{"compound": "GdNbO4 (gadolinium niobate)", "space_group": "No. 13", "method": "HSE06", "remark": "doubtful: it includes the strain energy of another functional's geometry", "E_form [eV atom⁻¹]": -3.24}
{"compound": "Pd2Au7", "space_group": "P-31m", "method": "LDA", "remark": "doubtful: it includes the strain energy of another functional's geometry", "E_form [eV atom⁻¹]": -0.02}
{"compound": "La4AsN3", "space_group": "No. 221", "method": "PBEsol+D3(BJ)", "remark": "doubtful: it includes the strain energy of another functional's geometry", "E_form [eV atom⁻¹]": -1.34}
{"compound": "Sn3Se4", "space_group": "No. 166", "system": "free-standing 2D crystal, thickness 1 layer", "method": "rVV10", "E_form [eV atom⁻¹]": -0.33}
{"compound": "Al5Cu2NiRu6", "space_group": "No. 99", "method": "rev-vdW-DF2", "remark": "doubtful: it includes the strain energy of another functional's geometry", "E_form [eV atom⁻¹]": -0.31}
{"compound": "Pt3Rh", "space_group": "No. 139", "method": "MACE-MPA-0 (machine-learned potential)", "E_form [eV atom⁻¹]": -0.02}
{"compound": "GaCa4P", "space_group": "No. 123", "method": "r2SCAN", "E_form [eV atom⁻¹]": -0.73}
{"compound": "ordered In0.875Ga0.125Se", "space_group": "No. 8", "method": "LDA", "remark": "doubtful: it includes the strain energy of another functional's geometry", "E_form [eV atom⁻¹]": -0.49}
{"compound": "Ag8In2Sn", "space_group": "C2/m", "method": "PET-MAD-S 1.6 (machine-learned potential)", "E_form [eV atom⁻¹]": 0.00}
{"compound": "AuAgCs2Cl4F2", "space_group": "No. 69", "method": "SevenNet-l3i5+D3(BJ) (machine-learned potential)", "E_form [eV atom⁻¹]": -1.40}
{"compound": "ordered inverse spinel magnesium orthotitanate", "experiment": "Mg2TiO4 (Fd-3m): formation enthalpy -2164 kJ/mol (298 K)", "method": "LDA", "remark": "doubtful: it includes the strain energy of another functional's geometry", "E_form [eV atom⁻¹]": -3.22}
{"compound": "Hf5CN4", "space_group": "No. 12", "method": "PBEsol", "E_form [eV atom⁻¹]": -1.74}
{"compound": "Sn2Ti2ZrS10", "space_group": "No. 12", "method": "r2SCAN+rVV10", "remark": "doubtful: it includes the strain energy of another functional's geometry", "E_form [eV atom⁻¹]": -1.18}
{"compound": "Ca3V2O8 (calcium orthovanadate)", "space_group": "No. 166", "experiment": "Ca3V2O8 (R3c): formation enthalpy -3777.9 kJ/mol (298 K)", "method": "r2SCAN", "E_form [eV atom⁻¹]": -3.10}
{"compound": "Cs2MgCrH6", "space_group": "P-3m1", "method": "LDA", "E_form [eV atom⁻¹]": -0.36}
{"compound": "YAlGeO5", "space_group": "Pbam", "method": "r2SCAN", "E_form [eV atom⁻¹]": -3.02}